Calculated properties

1. low-density a-InGaZnO4 model with ρ = 4.75 g·cm⁻³, O atom (bonded to 1 In, 2 Ga and 1 Zn; to 1 In, 1 Ga and 1 Zn without the defect; 3.24 Å from the defect) at an O vacancy holding two H (charge 0; as two H on metals; the missing O was bonded to 2 In and 1 Ga; nearest metals Ga at 1.9 Å, In at 2.3 Å, In at 2.3 Å, In at 3.5 Å and Zn at 4.0 Å): r2SCAN (remark: such values missed their lab check; a learned potential made the glass) C_Q (e²qQ/h) of ¹⁷O -3.55 MHz, ηQ 0.66
2. amorphous InGaZnO_x (In/Ga/Zn molar ratio 1/1/2), O atom (bonded to 1 In and 3 Zn at 1.92 to 2.29 Å) (the higher in coupling of 2 such), quenched, defect-free, sample ID 6: HSE06 on r2SCAN geometries (remark: such values missed their lab check; a learned potential made the glass) C_Q (e²qQ/h) of ¹⁷O 3.41 MHz
3. amorphous InGaZnO_x (In/Ga/Zn molar ratio 4/1/1), O atom (bonded to 2 In, 1 Ga and 1 Zn; to 2 In and 1 Ga without the defect; 2.80 Å from the defect) at interstitial H (charge -1; as H on metal; nearest metals Zn at 1.8 Å, In at 1.8 Å, In at 2.8 Å, Ga at 2.9 Å and In at 3.0 Å): r2SCAN (remark: such values missed their lab check; a learned potential made the glass; usually not the lowest form at this charge) C_Q (e²qQ/h) of ¹⁷O -3.89 MHz, ηQ 0.47
4. amorphous In-Ga-Zn oxide (In:Ga:Zn = 5:1:3), O atom (bonded to 1 In, 1 Ga and 2 Zn; 3.30 Å from the defect) at interstitial H (charge +1; as a hydroxyl; nearest metals In at 2.6 Å, Zn at 2.6 Å, In at 2.6 Å, In at 2.6 Å and In at 2.7 Å): HSE06 on r2SCAN geometries (remark: such values missed their lab check; a learned potential made the glass; the sign means little, as η is near 1) C_Q (e²qQ/h) of ¹⁷O 2.15 MHz
5. In2O3 with an amorphous structure, O atom (bonded to 3 In; 3.09 Å from the defect) at an O vacancy holding one H (charge +1; as H on metal; the missing O was bonded to 4 In; nearest metals In at 2.0 Å, In at 2.5 Å, In at 2.6 Å, In at 3.0 Å and In at 3.7 Å): LAK on r2SCAN geometries (remark: such values missed their lab check; a learned potential made the glass) C_Q (e²qQ/h) of ¹⁷O 4.21 MHz
6. amorphous InGaZnO_x (In/Ga/Zn molar ratio 10/1/1), O atom (bonded to 3 In and 1 Ga; 3.51 Å from the defect) at an O vacancy holding two H (charge 0; as two H on metals; the missing O was bonded to 3 In and 1 Zn; nearest metals In at 2.1 Å, In at 2.2 Å, Zn at 2.3 Å, In at 3.1 Å and In at 3.2 Å): HSE06 on r2SCAN geometries (remark: such values missed their lab check; a learned potential made the glass) C_Q (e²qQ/h) of ¹⁷O -2.12 MHz
7. amorphous indium zinc oxide with an atomic In:Zn ratio of 1:1, O atom (bonded to 2 In and 2 Zn; 3.50 Å from the defect) at an O vacancy holding one H (charge +1; as H on metal; the missing O was bonded to 4 In; nearest metals In at 2.1 Å, In at 2.2 Å, In at 2.2 Å, In at 2.4 Å and Zn at 3.5 Å): HSE06 on r2SCAN geometries (remark: such values missed their lab check; a learned potential made the glass) C_Q (e²qQ/h) of ¹⁷O -4.54 MHz
8. amorphous InGaZnO_x (In/Ga/Zn molar ratio 5/1/6), O atom (neighbours Ga at 1.84 Å (which has 4 O), In at 2.13 Å (6 O), In at 2.27 Å (6 O); 3.88 Å from the defect) at an O vacancy holding one H (charge +1; as H on metal; the missing O was bonded to 1 In, 1 Ga and 1 Zn; nearest metals Ga at 1.8 Å, Zn at 2.0 Å, In at 2.5 Å, Zn at 3.3 Å and In at 3.8 Å): r2SCAN (remark: such values missed their lab check; a learned potential made the glass) C_Q (e²qQ/h) of ¹⁷O 4.56 MHz, ηQ 0.54
9. amorphous indium gallium oxide with an atomic In:Ga ratio of 2:1, O atom (bonded to 2 In and 1 Ga at 1.83 to 2.20 Å), quenched, defect-free, sample ID 1: r2SCAN (remark: such values missed their lab check; a learned potential made the glass) C_Q (e²qQ/h) of ¹⁷O 5.34 MHz, ηQ 0.26
10. amorphous InGaZnO_x (In/Ga/Zn molar ratio 1/3/2), O atom (bonded to 2 Ga and 1 Zn at 1.84 to 1.98 Å), quenched, defect-free, sample ID 4: r2SCAN with semicore states (remark: such values missed their lab check; a learned potential made the glass) C_Q (e²qQ/h) of ¹⁷O 5.99 MHz
11. Ga2O3 with an amorphous structure, O atom (bonded to 3 Ga; 3.62 Å from the defect) (the lower in coupling of 2 such) at an O vacancy holding one H (charge -1; as H on metal; the missing O was bonded to 3 Ga; nearest metals Ga at 1.7 Å, Ga at 1.8 Å, Ga at 2.5 Å, Ga at 3.0 Å and Ga at 3.7 Å): r2SCAN (remark: such values missed their lab check; a learned potential made the glass; metals trap two of the electrons, and in HSE06 such forms are almost never as stable as charge +1) C_Q (e²qQ/h) of ¹⁷O -6.33 MHz, ηQ 0.63
12. amorphous In-Zn oxide (In:Zn = 1:2), O atom (bonded to 1 In and 2 Zn; 2.53 Å from the defect) at an O vacancy holding two H (charge 0; as two H on metals; the missing O was bonded to 4 In; nearest metals In at 2.3 Å, In at 2.6 Å, In at 2.6 Å, In at 2.8 Å and Zn at 3.0 Å): HSE06 on r2SCAN geometries (remark: such values missed their lab check; a learned potential made the glass) C_Q (e²qQ/h) of ¹⁷O 4.37 MHz
13. amorphous InGaZnO_x (In/Ga/Zn molar ratio 4/2/3), O atom (bonded to 2 In and 2 Ga; 2.92 Å from the defect) at interstitial H (charge -1; as a hydroxyl; nearest metals Ga at 2.3 Å, Zn at 2.5 Å, Zn at 2.5 Å, Zn at 2.5 Å and Ga at 2.6 Å): LAK on r2SCAN geometries (remark: such values missed their lab check; a learned potential made the glass; it may ionize in a larger cell; metals trap two of the electrons, and in HSE06 such forms are almost never as stable as charge +1; the sign means little, as η is near 1) C_Q (e²qQ/h) of ¹⁷O -2.27 MHz
14. amorphous InGaZnO_x (In/Ga/Zn molar ratio 2/1/3), O atom (bonded to 2 In, 1 Ga and 1 Zn; to 1 Ga and 2 Zn without the defect; 3.49 Å from the defect) at an O vacancy (charge 0; the missing O was bonded to 1 In, 1 Ga and 2 Zn; nearest metals Ga at 1.7 Å, In at 1.9 Å, Zn at 2.0 Å, Zn at 2.6 Å and Ga at 2.8 Å): r2SCAN (remark: such values missed their lab check; a learned potential made the glass; it may ionize in a larger cell) C_Q (e²qQ/h) of ¹⁷O -2.46 MHz, ηQ 0.24
15. amorphous In-Ga-Zn oxide (In:Ga:Zn = 2:3:1), O atom (bonded to 1 In, 1 Ga and 2 Zn; 3.72 Å from the defect) at an O vacancy holding one H (charge +1; as H on metal; the missing O was bonded to 1 In, 2 Ga and 1 Zn; nearest metals Ga at 2.0 Å, Ga at 2.2 Å, Zn at 2.2 Å, In at 2.6 Å and Ga at 2.9 Å): HSE06 on r2SCAN geometries (remark: such values missed their lab check; a learned potential made the glass; includes a lasting rearrangement of the glass; the sign means little, as η is near 1) C_Q (e²qQ/h) of ¹⁷O -2.85 MHz
16. amorphous In-Ga-Zn oxide (In:Ga:Zn = 2:1:1), O atom (bonded to 4 In; 2.41 Å from the defect) at an O vacancy holding two H (charge +2; as one H on metal and a hydroxyl; the missing O was bonded to 3 In; nearest metals In at 1.9 Å, In at 2.1 Å, In at 2.3 Å, In at 3.1 Å and Ga at 3.3 Å): HSE06 on r2SCAN geometries (remark: such values missed their lab check; a learned potential made the glass) C_Q (e²qQ/h) of ¹⁷O -1.63 MHz
17. amorphous InGaZnO_x (In/Ga/Zn molar ratio 1/1/4), O atom (bonded to 1 In, 1 Ga and 2 Zn; 2.78 Å from the defect) at an O vacancy (charge +2; the missing O was bonded to 1 In and 3 Zn; nearest metals In at 2.0 Å, Zn at 2.4 Å, Zn at 2.4 Å, Zn at 2.5 Å and Zn at 3.1 Å): r2SCAN (remark: such values missed their lab check; a learned potential made the glass) C_Q (e²qQ/h) of ¹⁷O 3.53 MHz, ηQ 0.74
18. amorphous indium zinc oxide with an atomic In:Zn ratio of 2:1, O atom (bonded to 3 In at 2.06 to 2.12 Å), quenched, defect-free, sample ID 2: r2SCAN (remark: such values missed their lab check; a learned potential made the glass) C_Q (e²qQ/h) of ¹⁷O 3.89 MHz, ηQ 0.71
19. amorphous InGaZnO_x (In/Ga/Zn molar ratio 1/3/6), O atom (bonded to 2 In and 2 Zn; 3.22 Å from the defect) at an O vacancy holding one H (charge -1; as H on metal; the missing O was bonded to 2 In, 1 Ga and 1 Zn; nearest metals In at 2.0 Å, Zn at 2.0 Å, Ga at 2.5 Å, In at 2.6 Å and Zn at 3.1 Å): r2SCAN (remark: such values missed their lab check; a learned potential made the glass; the structure isn't a minimum in HSE06; metals trap two of the electrons, and in HSE06 such forms are almost never as stable as charge +1; includes a lasting rearrangement of the glass) C_Q (e²qQ/h) of ¹⁷O -0.70 MHz, ηQ 0.52
20. amorphous indium zinc oxide with an atomic In:Zn ratio of 5:1, O atom (bonded to 3 In; 1.88 Å from the defect) at interstitial H (charge +1; as a hydroxyl; nearest metals In at 2.6 Å, In at 2.7 Å, In at 2.9 Å, In at 3.0 Å and In at 3.2 Å): HSE06 on r2SCAN geometries (remark: such values missed their lab check; a learned potential made the glass) C_Q (e²qQ/h) of ¹⁷O -3.02 MHz
21. amorphous InGaZnO_x (In/Ga/Zn molar ratio 1/4/1), O atom (bonded to 3 Ga at 1.85 to 1.92 Å), quenched, defect-free, sample ID 2: r2SCAN (remark: such values missed their lab check; a learned potential made the glass) C_Q (e²qQ/h) of ¹⁷O 3.97 MHz, ηQ 0.28
22. amorphous indium gallium oxide with an atomic In:Ga ratio of 3:1, O atom (bonded to 4 In at 2.12 to 2.27 Å), quenched, defect-free, sample ID 4: r2SCAN (remark: such values missed their lab check; a learned potential made the glass) C_Q (e²qQ/h) of ¹⁷O 2.21 MHz, ηQ 0.54
23. amorphous gallium zinc oxide with an atomic Ga:Zn ratio of 1:5, O atom (bonded to 1 Ga and 2 Zn; 3.10 Å from the defect) at an O vacancy (charge 0; the missing O was bonded to 1 Ga and 2 Zn; nearest metals Ga at 1.6 Å, Zn at 1.7 Å, Zn at 2.4 Å, Zn at 2.8 Å and Zn at 2.8 Å): HSE06 on r2SCAN geometries (remark: such values missed their lab check; a learned potential made the glass) C_Q (e²qQ/h) of ¹⁷O -4.30 MHz
24. amorphous In-Ga oxide (In:Ga = 1:1), O atom (bonded to 1 In and 2 Ga; to 2 In and 2 Ga without the defect; 3.51 Å from the defect) at interstitial H (charge -1; as H on metal; nearest metals Ga at 1.7 Å, Ga at 2.2 Å, In at 2.3 Å, In at 2.9 Å and Ga at 3.1 Å): r2SCAN (remark: such values missed their lab check; a learned potential made the glass; usually not the lowest form at this charge; includes a lasting rearrangement of the glass) C_Q (e²qQ/h) of ¹⁷O 4.71 MHz, ηQ 0.77
25. amorphous In-Ga-Zn oxide (In:Ga:Zn = 3:1:2), O atom (bonded to 4 In; 2.83 Å from the defect) at interstitial H (charge -1; as H on metal; nearest metals In at 1.8 Å, In at 2.0 Å, In at 2.8 Å, In at 3.0 Å and In at 3.4 Å): LAK on r2SCAN geometries (remark: such values missed their lab check; a learned potential made the glass; usually not the lowest form at this charge; includes a lasting rearrangement of the glass; the sign means little, as η is near 1) C_Q (e²qQ/h) of ¹⁷O -2.32 MHz
26. amorphous gallium zinc oxide with an atomic Ga:Zn ratio of 2:1, O atom (bonded to 2 Ga and 1 Zn at 1.83 to 1.99 Å) (the higher in coupling of 2 such), quenched, defect-free, sample ID 1: LAK on r2SCAN geometries (remark: such values missed their lab check; a learned potential made the glass; the sign means little, as η is near 1) C_Q (e²qQ/h) of ¹⁷O -4.30 MHz
27. amorphous InGaZnO_x (In/Ga/Zn molar ratio 3/1/1), O atom (bonded to 4 In at 2.15 to 2.30 Å), quenched, defect-free, sample ID 2: r2SCAN (remark: such values missed their lab check; a learned potential made the glass) C_Q (e²qQ/h) of ¹⁷O 3.63 MHz, ηQ 0.21
28. amorphous In-Ga-Zn oxide (In:Ga:Zn = 3:2:1), O atom (bonded to 2 In, 1 Ga and 1 Zn at 2.00 to 2.35 Å), defect-free, quenched sample 2: r2SCAN (remark: such values missed their lab check; a learned potential made the glass) C_Q (e²qQ/h) of ¹⁷O 3.99 MHz, ηQ 0.35
29. amorphous InGaZnO_x (In/Ga/Zn molar ratio 1/2/1), O atom (bonded to 2 Ga and 1 Zn; 3.23 Å from the defect) at interstitial H (charge +1; as a hydroxyl; nearest metals In at 2.7 Å, Ga at 2.9 Å, In at 2.9 Å, Ga at 3.2 Å and Ga at 3.3 Å): HSE06 on r2SCAN geometries (remark: such values missed their lab check; a learned potential made the glass; includes a lasting rearrangement of the glass) C_Q (e²qQ/h) of ¹⁷O 5.93 MHz